Experimentally, In (I4/mmm) has a mean surface energy of 0.63 J/m² (generally measured just below melting point). Calculations on the (001) surface of bcc indium metal (5.7 Å film) with GGA-PBE yield a surface energy γ of 0.42 J m-2.
With r²SCAN, we obtain for the (11-20) surface of CdZnPF in P-6m2 (8.1 Å film) (remark: doubtful: it includes the strain energy of another functional's geometry) a surface energy γ of 0.30 J m-2.
With PET-OMAD-S (machine-learned potential), we obtain for the (10-10) surface of MoTiN₂ in P-3m1 (5.0 Å film) a surface energy γ of 1.78 J m-2.
With GGA-PBEsol, we obtain for the (010) surface of Pb5Se2Te3 in C2/m (6.3 Å film) a surface energy γ of 0.19 J m-2.
Calculations on the (100) surface of Ag₅Li₂ in C2/m (9.6 Å film) with GGA-PBEsol (remark: doubtful: it includes the strain energy of another functional's geometry) yield a surface energy γ of 0.97 J m-2.
Calculations on the (110) surface of CoNiGeSi in Pmm2 (4.4 Å film) with GGA-PBE (remark: doubtful: it includes the strain energy of another functional's geometry) yield a surface energy γ of 0.96 J m-2.
Calculations on the (100) surface of Al₃P₂As in Imm2 (5.9 Å film) with PET-OMAD-S (machine-learned potential) yield a surface energy γ of 0.98 J m-2.
Calculations on the (100) surface of Ni4GeSi in Pmn21 (3.7 Å film) with PET-MAD-S 1.6 (machine-learned potential) yield a surface energy γ of 1.95 J m-2.
With r2SCAN+D3(BJ), we obtain for the (11-20) surface of AlLiPI in R3m (6.3 Å film) (remark: doubtful: it includes the strain energy of another functional's geometry) a surface energy γ of -0.18 J m-2.
Calculations on the (110) surface of Cd₂SSe in P4/mmm (11.1 Å film) with DFT-LDA (remark: doubtful: it includes the strain energy of another functional's geometry) yield a surface energy γ of 0.43 J m-2.
With DFT-LDA, we obtain for the (100) surface of AlB₂N₃ in Imm2 (5.5 Å film) (remark: doubtful: it includes the strain energy of another functional's geometry) a surface energy γ of 2.15 J m-2.
With GGA-PBE, we obtain for the (110) surface of AgSe in F-43m (10.5 Å film) a surface energy γ of 0.25 J m-2.